## monoclinic Co1 Ru1 Si2 Zr2 [#12]
PBEsol results
remark: without LO-TO splitting
highest zone-center phonon: 406 cm⁻¹